Compound  Space group  Theory  Result
SrMnB2O5  Pbca  r2SCAN+U  largest sphere-integrated spin magnetic moment 4.26 Bohr magnetons; average spin splitting within 1 eV below the valence band maximum 0.007 eV; average spin splitting in the lowest 1 eV of unoccupied states 0.007 eV; energy by which the best altermagnetic configuration is favored over the best non-altermagnetic one 0.2 meV per magnetic atom
Br2Cl4Cs2Os  No. 139  r2SCAN+rVV10  largest sphere-integrated spin magnetic moment 1.21 Bohr magnetons
Ce2Rb2Se6Zr  No. 12  r2SCAN+rVV10  largest sphere-integrated spin magnetic moment 1.01 Bohr magnetons
CoMg14Sb  No. 187  r2SCAN meta-GGA  largest sphere-integrated spin magnetic moment 1.84 Bohr magnetons
CoNiSnTi  No. 216  r2SCAN meta-GGA  largest sphere-integrated spin magnetic moment 1.45 Bohr magnetons
MnSc2O4  Fd-3m  r2SCAN+U  largest sphere-integrated spin magnetic moment 4.12 Bohr magnetons
Ba2CuO6Te  No. 139  r2SCAN+U  largest sphere-integrated spin magnetic moment 0.72 Bohr magnetons
Br6FrU  No. 166  r2SCAN+U  largest sphere-integrated spin magnetic moment 1.25 Bohr magnetons
GeTe4U  No. 36  r2SCAN+rVV10  largest sphere-integrated spin magnetic moment 2.13 Bohr magnetons; energy by which the best altermagnetic configuration is favored over the best non-altermagnetic one -0.8 meV per magnetic atom
Ba2MnO4  Pna21  r2SCAN+U  largest sphere-integrated spin magnetic moment 2.33 Bohr magnetons; average spin splitting within 1 eV below the valence band maximum 0.022 eV; average spin splitting in the lowest 1 eV of unoccupied states 0.008 eV
Al2FeHf  No. 11  r2SCAN meta-GGA  largest sphere-integrated spin magnetic moment 2.14 Bohr magnetons
Tl2MoBr4Cl2  C2/m  r2SCAN+U+rVV10  largest sphere-integrated spin magnetic moment 1.46 Bohr magnetons